Simulation summary

DFT-PBEsol gives neutral antisite Ta on the Nb sublattice in ordered AgTa0.5Nb0.5O3 [R-3, No. 148] (40 atoms/cell) a mean outward displacement of first-shell atoms from the defect site of 0.002 Å and a greatest distance moved by any host atom of 0.006 Å. DFT-PBEsol predicts that a neutral missing Nb atom in beta-niobium subnitride (27 atoms/cell) has a mean outward displacement of first-shell atoms from the defect site of 0.039 Å and a greatest distance moved by any host atom of 0.122 Å.